First-principles data

K2MnInCl6 (P-1, no. 2) by r2SCAN+U+rVV10 → formation energy per atom -1.74 eV per atom